Relaxed structures from a DFT study of N on O's site in Sc2O3 (Ia-3)

They can include metastable forms, forms that only their symmetry keeps from distorting, and reference structures, such as a clean host or a free molecule. Many lattices were held, and may come from another functional. Learned potentials proposed many of the starting structures, and made any amorphous part.

A supercell with the defect (1 N, 47 O and 32 Sc atoms, charge +4, net moment 1 μB), relaxed in r2SCAN:
80
Lattice="0 9.8337 0 0 0 -9.8337 -9.8337 0 0" pbc="T T T"
Sc -4.898 0.068 -9.821
Sc -2.505 2.109 -9.831
Sc -0.13 4.684 -9.789
Sc -4.9 4.886 -9.821
Sc -7.143 7.805 -9.797
Sc -0.048 0.1 -9.731
Sc -2.59 7.101 -9.727
O -6.327 1.29 -8.882
O -3.514 3.636 -8.884
O -1.433 8.606 -8.855
O -0.924 1.452 -8.542
O -8.858 3.649 -8.496
O -1.252 5.872 -8.484
O -3.992 6.308 -8.515
O -5.776 8.474 -8.521
O -8.512 8.717 -8.464
O -3.626 0.961 -8.437
O -6.196 3.97 -8.437
Sc -4.912 2.46 -7.704
Sc -0.114 7.443 -7.65
Sc -2.813 4.908 -7.354
Sc -7.021 9.83 -7.35
Sc -2.155 0.035 -7.34
Sc -7.612 4.737 -7.161
Sc -0.015 2.455 -6.998
Sc -4.895 7.379 -6.979
O -8.828 6.241 -6.397
O -8.556 0.927 -6.337
O -1.29 3.971 -6.324
O -6.171 5.848 -6.264
O -3.625 8.903 -6.285
O -5.861 1.385 -6.2
O -3.983 3.536 -6.194
O -0.95 8.439 -6.169
O -1.388 1.297 -5.861
O -8.455 3.579 -5.792
O -3.513 6.209 -5.838
O -6.302 8.541 -5.847
Sc -4.904 0.009 -4.917
Sc -0.008 0.052 -4.929
Sc -7.345 2.092 -4.911
Sc -2.484 2.782 -4.936
Sc -4.907 4.92 -4.889
Sc -0.036 4.875 -4.941
Sc -7.332 7.02 -4.935
Sc -2.516 7.742 -4.903
O -3.533 1.29 -3.968
O -6.315 3.63 -3.971
O -1.419 6.189 -3.947
O -8.429 8.563 -3.942
O -8.875 1.4 -3.638
O -0.958 3.508 -3.648
O -8.563 5.853 -3.618
O -5.878 6.302 -3.58
O -3.993 8.446 -3.604
O -1.296 8.915 -3.553
O -6.196 0.945 -3.514
O -3.641 3.963 -3.514
Sc -0.02 7.389 -3.09
Sc -4.925 2.465 -2.8
Sc -2.813 0.012 -2.452
Sc -7.657 0.083 -2.532
Sc -2.194 4.843 -2.541
Sc -7.061 4.905 -2.461
Sc -0.009 2.421 -2.144
Sc -4.895 7.373 -2.114
O -1.28 0.928 -1.356
O -8.603 3.961 -1.361
O -3.544 5.898 -1.364
O -6.266 8.889 -1.369
O -3.978 1.414 -1.286
O -5.884 3.537 -1.288
O -0.755 6.526 -1.205
O -9.058 8.114 -1.176
O -1.445 3.647 -0.977
O -8.444 1.2 -0.943
O -3.563 8.571 -0.926
O -6.353 6.189 -0.833
N -9.483 6.988 -0.547
Sc -7.351 2.804 0.001

A supercell with the defect (1 N, 47 O and 32 Sc atoms, charge +4, net moment 1 μB), relaxed in HSE06:
80
Lattice="0 9.8337 0 0 0 -9.8337 -9.8337 0 0" pbc="T T T"
Sc -4.897 0.069 -9.821
Sc -2.506 2.113 -9.832
Sc -7.35 2.804 -9.831
Sc -0.131 4.68 -9.788
Sc -4.901 4.889 -9.818
Sc -7.139 7.811 -9.799
Sc -0.051 0.101 -9.733
Sc -2.592 7.103 -9.726
O -6.326 1.291 -8.879
O -3.517 3.637 -8.881
O -1.433 8.606 -8.85
O -0.925 1.452 -8.543
O -8.855 3.653 -8.495
O -1.25 5.874 -8.487
O -3.988 6.308 -8.513
O -5.78 8.476 -8.521
O -8.511 8.716 -8.469
O -3.625 0.966 -8.44
O -6.198 3.968 -8.435
Sc -4.911 2.46 -7.703
Sc -0.115 7.446 -7.649
Sc -2.813 4.908 -7.352
Sc -2.158 0.035 -7.34
Sc -7.021 9.831 -7.35
Sc -7.611 4.736 -7.158
Sc -0.015 2.454 -6.998
Sc -4.896 7.378 -6.978
O -8.824 6.243 -6.406
O -8.555 0.929 -6.336
O -1.29 3.969 -6.322
O -6.173 5.848 -6.259
O -3.625 8.9 -6.284
O -5.864 1.383 -6.2
O -3.98 3.537 -6.195
O -0.951 8.441 -6.169
O -1.387 1.297 -5.866
O -8.457 3.579 -5.794
O -3.516 6.209 -5.838
O -6.3 8.54 -5.85
Sc -4.903 0.009 -4.917
Sc -0.008 0.051 -4.93
Sc -7.344 2.095 -4.913
Sc -2.484 2.778 -4.937
Sc -4.908 4.918 -4.889
Sc -0.035 4.872 -4.941
Sc -7.33 7.021 -4.934
Sc -2.516 7.741 -4.904
O -3.533 1.289 -3.964
O -6.315 3.63 -3.966
O -1.417 6.188 -3.942
O -8.429 8.564 -3.936
O -8.871 1.399 -3.638
O -0.963 3.509 -3.648
O -8.563 5.856 -3.624
O -5.88 6.299 -3.576
O -3.989 8.448 -3.604
O -1.295 8.911 -3.555
O -6.193 0.952 -3.519
O -3.643 3.959 -3.519
Sc -0.019 7.389 -3.095
Sc -4.924 2.465 -2.798
Sc -2.813 0.012 -2.452
Sc -7.65 0.09 -2.537
Sc -2.2 4.837 -2.544
Sc -7.06 4.906 -2.46
Sc -0.009 2.42 -2.146
Sc -4.894 7.374 -2.116
O -1.281 0.932 -1.355
O -8.602 3.955 -1.357
O -3.54 5.901 -1.363
O -6.268 8.89 -1.371
O -3.976 1.411 -1.286
O -5.885 3.54 -1.286
O -0.74 6.528 -1.199
O -9.06 8.095 -1.17
O -1.444 3.648 -0.981
O -8.447 1.197 -0.948
O -3.568 8.569 -0.926
O -6.35 6.193 -0.831
N -9.484 6.984 -0.55

A supercell with the defect (1 N, 47 O and 32 Sc atoms, charge +4, net moment 1 μB), relaxed in PBEsol:
80
Lattice="0 9.8337 0 0 0 -9.8337 -9.8337 0 0" pbc="T T T"
Sc -4.897 0.069 -9.821
Sc -2.506 2.106 -9.832
Sc -7.35 2.81 -9.832
Sc -0.128 4.684 -9.789
Sc -4.9 4.886 -9.822
Sc -7.137 7.806 -9.799
Sc -0.047 0.106 -9.728
Sc -2.595 7.096 -9.723
O -6.324 1.292 -8.879
O -3.518 3.635 -8.882
O -1.436 8.612 -8.854
O -0.925 1.451 -8.54
O -8.855 3.649 -8.495
O -1.257 5.873 -8.482
O -3.995 6.305 -8.513
O -5.776 8.476 -8.519
O -8.51 8.727 -8.469
O -3.624 0.964 -8.441
O -6.197 3.968 -8.44
Sc -4.912 2.461 -7.709
Sc -0.113 7.447 -7.665
Sc -2.817 4.908 -7.353
Sc -7.017 9.831 -7.351
Sc -2.151 0.034 -7.34
Sc -7.618 4.736 -7.156
Sc -0.015 2.453 -6.992
Sc -4.896 7.378 -6.973
O -8.825 6.243 -6.404
O -8.553 0.93 -6.332
O -1.291 3.968 -6.32
O -6.171 5.847 -6.261
O -3.625 8.902 -6.284
O -5.861 1.382 -6.2
O -3.981 3.537 -6.195
O -0.951 8.443 -6.176
O -1.384 1.297 -5.862
O -8.457 3.58 -5.789
O -3.517 6.209 -5.838
O -6.299 8.54 -5.849
Sc -4.902 0.008 -4.919
Sc -0.005 0.049 -4.93
Sc -7.343 2.088 -4.914
Sc -2.482 2.784 -4.938
Sc -4.908 4.919 -4.892
Sc -0.038 4.877 -4.94
Sc -7.332 7.015 -4.936
Sc -2.514 7.746 -4.905
O -3.535 1.289 -3.965
O -6.311 3.629 -3.968
O -1.418 6.187 -3.942
O -8.429 8.564 -3.935
O -8.872 1.398 -3.64
O -0.959 3.51 -3.65
O -8.562 5.855 -3.623
O -5.879 6.298 -3.582
O -3.99 8.449 -3.605
O -1.296 8.912 -3.558
O -6.194 0.95 -3.519
O -3.639 3.959 -3.52
Sc -0.018 7.389 -3.088
Sc -4.923 2.464 -2.805
Sc -2.817 0.011 -2.453
Sc -7.655 0.09 -2.537
Sc -2.194 4.838 -2.545
Sc -7.054 4.905 -2.464
Sc -0.007 2.42 -2.14
Sc -4.893 7.372 -2.111
O -1.279 0.93 -1.354
O -8.601 3.958 -1.359
O -3.544 5.899 -1.362
O -6.265 8.89 -1.367
O -3.976 1.41 -1.287
O -5.885 3.539 -1.288
O -0.758 6.526 -1.196
O -9.049 8.094 -1.169
O -1.441 3.646 -0.98
O -8.445 1.2 -0.95
O -3.568 8.569 -0.928
O -6.342 6.193 -0.844
N -9.506 6.997 -0.516

A supercell with the defect (1 N, 47 O and 32 Sc atoms, charge +4, net moment 1 μB), relaxed in RPBE:
80
Lattice="0 9.8337 0 0 0 -9.8337 -9.8337 0 0" pbc="T T T"
Sc -4.903 0.068 -9.822
Sc -2.505 2.107 -9.832
Sc -0.132 4.682 -9.786
Sc -4.898 4.883 -9.826
Sc -7.143 7.793 -9.787
Sc -0.041 0.104 -9.727
Sc -2.592 7.102 -9.724
O -6.339 1.286 -8.882
O -3.505 3.638 -8.886
O -1.442 8.615 -8.857
O -0.916 1.467 -8.548
O -8.855 3.646 -8.5
O -1.249 5.868 -8.473
O -3.998 6.312 -8.517
O -5.77 8.465 -8.52
O -8.509 8.72 -8.456
O -3.629 0.959 -8.431
O -6.192 3.976 -8.435
Sc -4.913 2.461 -7.705
Sc -0.112 7.443 -7.655
Sc -2.814 4.909 -7.354
Sc -7.022 9.829 -7.35
Sc -2.154 0.036 -7.339
Sc -7.613 4.744 -7.168
Sc -0.011 2.457 -6.997
Sc -4.894 7.378 -6.975
O -8.821 6.254 -6.404
O -8.559 0.923 -6.347
O -1.286 3.976 -6.334
O -6.165 5.846 -6.275
O -3.627 8.907 -6.292
O -5.856 1.392 -6.195
O -3.987 3.53 -6.191
O -0.944 8.43 -6.163
O -1.393 1.296 -5.859
O -8.446 3.585 -5.789
O -3.505 6.205 -5.832
O -6.309 8.545 -5.842
Sc -4.902 0.009 -4.917
Sc -0.006 0.051 -4.929
Sc -7.342 2.092 -4.911
Sc -2.483 2.783 -4.937
Sc -4.909 4.921 -4.888
Sc -0.037 4.88 -4.945
Sc -7.334 7.018 -4.938
Sc -2.516 7.744 -4.902
O -3.523 1.286 -3.97
O -6.323 3.632 -3.972
O -1.425 6.188 -3.951
O -8.42 8.564 -3.945
O -0.952 3.504 -3.654
O -8.876 1.406 -3.641
O -8.567 5.848 -3.614
O -5.879 6.308 -3.58
O -3.998 8.439 -3.606
O -6.19 0.94 -3.504
O -3.645 3.967 -3.508
O -1.292 8.921 -3.544
Sc -0.019 7.39 -3.091
Sc -4.924 2.465 -2.801
Sc -2.812 0.011 -2.45
Sc -7.656 0.08 -2.529
Sc -2.193 4.845 -2.542
Sc -7.066 4.904 -2.46
Sc -0.009 2.42 -2.145
Sc -4.898 7.372 -2.113
O -1.273 0.922 -1.363
O -8.609 3.963 -1.369
O -3.55 5.898 -1.371
O -6.266 8.882 -1.37
O -3.983 1.419 -1.283
O -5.881 3.526 -1.286
O -0.765 6.526 -1.206
O -9.052 8.115 -1.177
O -1.455 3.649 -0.977
O -8.433 1.197 -0.94
O -3.558 8.575 -0.922
O -6.374 6.171 -0.823
N -9.485 6.987 -0.538
Sc -7.353 2.805 -0.001
